- Ga8Al4AsPSb10 (space group Cm): PET-OMAD-S (machine-learned potential) shear modulus (VRH average) 27.98 GPa, VRH-averaged elastic modulus E 71.14 GPa, maximum phonon frequency at Γ (simulation cell) 336.5 cm⁻¹, mixing energy relative to Ga4Al2AsSb5 and Ga4Al2PSb5 in the P3m1 structure -0.530 meV per atom, Poisson's ratio from the Hill-averaged bulk and shear moduli 0.272, empirically predicted hardness H_V 4.224 GPa
- KCo2Se2 (potassium cobalt selenide) (space group I4/mmm): MACE-MPA-0 (machine-learned potential) shear modulus (VRH average) 18.31 GPa, VRH-averaged elastic modulus E 47.22 GPa, C11 73.74 GPa, C12 28.37 GPa, C13 21.88 GPa, C33 51.31 GPa
- VWSi4 (vanadium tungsten silicide) (space group P4/mmm): PET-MAD-S 1.6 (machine-learned potential) shear modulus (VRH average) 180.1 GPa, VRH-averaged elastic modulus E 415.0 GPa, C11 356.4 GPa, C12 141.1 GPa, C13 80.06 GPa, C33 479.1 GPa
- Bi2AlGaO6 (space group Pcc2): SevenNet-0 (machine-learned potential) shear modulus (VRH average) 37.81 GPa, VRH-averaged elastic modulus E 98.07 GPa, maximum phonon frequency at Γ (simulation cell) 721.0 cm⁻¹, mixing energy relative to BiGaO3 and BiAlO3 in the Pcca structure 4.691 meV per atom, Poisson's ratio from the Hill-averaged bulk and shear moduli 0.297, polycrystalline P-wave velocity 4.279 km/s
- Nb2MoGe2 (space group P4/mbm): PET-OMat-S (machine-learned potential) shear modulus (VRH average) 88.05 GPa, VRH-averaged elastic modulus E 227.2 GPa, C11 289.5 GPa, C12 140.0 GPa, C13 132.3 GPa, C33 244.4 GPa
- Li2HfBr6 (lithium hafnium bromide) (space group P-31m): SevenNet-0+D3(BJ) (machine-learned potential) shear modulus (VRH average) 8.17 GPa, VRH-averaged elastic modulus E 20.87 GPa, C11 39.91 GPa, C12 12.88 GPa, C13 4.80 GPa, C33 23.24 GPa
- SnSi2Ge3 (space group C2/m): PBEsol shear modulus (VRH average) 42.98 GPa, VRH-averaged elastic modulus E 106.3 GPa, Poisson's ratio from the Hill-averaged bulk and shear moduli 0.237, empirically predicted hardness H_V 6.490 GPa, polycrystalline P-wave velocity 5.208 km/s, transverse acoustic velocity v_T in polycrystalline form 3.057 km/s
- Mg-V-Rh compound Mg3VRh4 (space group P4/mmm): PET-OMat-S (machine-learned potential) shear modulus (VRH average) 56.52 GPa, VRH-averaged elastic modulus E 147.4 GPa, C11 180.1 GPa, C12 108.4 GPa, C13 96.03 GPa, C33 172.2 GPa